DFT results

Calculations on monoclinic Tl₂AgAl₃Si₃O₁₂ (Cc) (temperature: 300) with DFT-r2SCAN yield a κ_L,c(300 K) from DFT (r2SCAN) + phonon BTE of 1.14 W/mK.
With DFT-r2SCAN, we obtain for hexagonal Ca₃ZnAl₂Si₃ (P-62m) a heat of formation of -0.5 eV atom⁻¹.
Calculations on hexagonal Zr₃Al₃C₅ (P6₃/mmc) (wavelength: 690, thickness: 10) with r²SCAN+rVV10, for the best-conducting or the mean polarisation yield a lowest plasmon energy for the electric field along the most conductive direction or averaged over directions of 1.08 eV and a threshold energy for interband transitions to give ε″ = 1 (most conductive or averaged polarisation) of 1.21 eV.
Calculations on SnB2O5 (P21/c) with DFT-HSE06 yield a volume per atom of 8 Å^3/atom.
With a learned potential, harmonic, on a structure that the potential relaxed and DFT didn't, we obtain for trigonal WO₃ (tungsten trioxide) (P31m) a frequency of the softest zone-centre optic mode with a machine-learning interatomic potential (negative when imaginary) of 92 cm⁻¹, a ML-potential frequency of the top Gamma-point phonon excluding the LO shift of 1015 cm⁻¹, a lowest phonon frequency at cell-doubling wavevectors from a machine-learning potential (negative if imaginary) of -33 cm⁻¹, a MLIP minimum phonon frequency ω_min (negative if imaginary, otherwise 0) of -33 cm⁻¹ and a highest phonon wavenumber calculated with a machine-learning force field of 1065 cm⁻¹.
With DFT-r2SCAN, we obtain for a (0001)-oriented hexagonal Ba₂YMgSb₃ surface (P6₃/mmc) (remark: may be polar) a surface energy per unit area of 0.6 J/m^2.
Calculations on monoclinic BiMgVO₅ (P2₁/c) (temperature: 300, mass of: Bi, mass: 45.0) with Boltzmann equation in the hybrid HSE06, with Bi's mass set to 45 yield a relative coherence contribution to the lattice thermal conductivity at 300 K (BTE, HSE06, mass of one element modified) of 18.85 %, a HSE06-BTE ratio of four-phonon to total scattering for heat-conducting modes at T = 300 K, with the mass of one atomic species altered of 9.2 %, a phonon mean free path at 50% cumulative lattice thermal conductivity at 300 K (BTE, HSE06, one element's mass changed) of 24.6 nm, a κ_lat(300 K) along the a axis from the BTE with HSE06 force constants and mass substitution on one element of 3.39 W/mK, a lattice thermal conductivity along the b axis at 300 K from the Boltzmann transport equation in HSE06 with the atomic mass of one element changed of 2.71 W/mK and a HSE06 phonon thermal conductivity in the c direction at 300 K from the Boltzmann transport equation with the mass of one atomic species changed of 3.57 W/mK.
With DFT-r2SCAN, we obtain for monoclinic RaPbDyTaO₆ (P2₁/c) (temperature: 300) a κ_L,c(300 K) from DFT (r2SCAN) + phonon BTE of 1.24 W/mK.
With DFT-r2SCAN, we obtain for a (10-10)-oriented trigonal BaMgO₂ surface (P3₁21) an IP of 3.3 eV.
Calculations on rhombohedral HfAl₄C₄ (R-3m) with DFT-r2SCAN yield a mass per unit volume of 5.27 g cm⁻³ and a cohesive energy (E_coh) of 6.08 eV atom⁻¹.
Calculations on tetragonal Li₂Mn₂GeAs (P4mm) with DFT-r2SCAN yield a max. atomic moment of 3.65 Bohr magnetons, a magnetic polarization J of 0.00 T, an abs(P(E_F)) of 0.00 % and an energy of the lowest non-ferromagnetic order relative to the ferromagnetic state of -248 meV per magnetic atom.
With DFT-r2SCAN, we obtain for tetragonal Y₂ZnO₂ (I4/mmm) a mass per unit volume of 5.06 g cm⁻³, an energy relative to competing phases of 153 meV per atom, a cohesive energy (E_coh) of 5.65 eV atom⁻¹ and a N(E_F) of 0.21 per eV per atom.
Calculations on a (312)-oriented orthorhombic ZnBe₂Se₃ surface (Imm2) with DFT-r2SCAN yield a surface energy per unit area of 0.5 J/m^2.
With r²SCAN+U, we obtain for tetragonal Sr₂RhVO₆ (I4/m) (remark: without LO-TO splitting) a highest-frequency Γ mode without LO–TO splitting of 777 cm⁻¹.
Calculations on Sc2WO6 (P42/mnm) with TASK yield a calculated TASK lowest direct band gap minus fundamental band gap of 0.00 eV.
Calculations on KNbS2 (P63/mmc) with r²SCAN+rVV10 yield a smallest principal value of the conduction-band effective mass tensor of 0.59 m0, a heaviest principal electron mass of 1.26 m0, an interband spacing to the next-higher band at the electron band edge of 0.53 eV, a minimum CB to CB+1 separation ΔE_min around the CBM of 0.00 eV, an energy separation between the CBM and the opposite-spin conduction band edge of 0.00 eV and a m_h* along the lightest direction of 0.40 m0.
With r²SCAN+U, we obtain for monoclinic Mn₄Ti₃Ge₂O₁₈ (C2/m) a shear modulus of 84 GPa and a Young's modulus (Y) of 218 GPa.
With DFT-r2SCAN, we obtain for spinel MgRh₂O₄ (temperature: 300) a κ_L,c(300 K) from DFT (r2SCAN) + phonon BTE of 55.97 W/mK.
With DFT-r2SCAN, we obtain for hexagonal CoAl₃ (P6₃/mmc) a mass per unit volume of 4.22 g cm⁻³, an energy relative to competing phases of -1 meV per atom, a cohesive energy (E_coh) of 4.24 eV atom⁻¹ and a N(E_F) of 0.17 per eV per atom.
With DFT-r2SCAN, we obtain for monoclinic BaPd₅Sb₄ (C2/m) a magnetic moment of 0.0 Bohr magnetons per atom.
With DFT-HSE06, we obtain for beta-iron disilicide a calculated direct gap E_g^dir of 1.69 eV. In the lab, it shows a smallest direct gap of 0.89 eV (β, 85 K, optical measurements).
With r²SCAN+U, we obtain for cubic YCu₃O₃ (Im-3) a shear modulus of 38 GPa and a Young's modulus (Y) of 101 GPa.
Calculations on triclinic InPSe₂S₂ (P1) with r²SCAN+rVV10 yield a shear modulus of 13 GPa and a Young's modulus (Y) of 34 GPa.
Calculations on tetragonal Ca₂FeMo₃O₁₂ (I4₁/a) with r²SCAN+U yield a mass per unit volume of 4.62 g cm⁻³ and an energy relative to competing phases of 30 meV per atom.